First-principles data

HSE06 hybrid DFT run on CdMgGe2As4 (space group I-4, tetragonal) (remark: doubtful: it includes the strain energy of another functional's geometry) finished: mixing energy relative to CdGeAs2 and MgGeAs2 in the I-42d structure = -2.171 meV atom⁻¹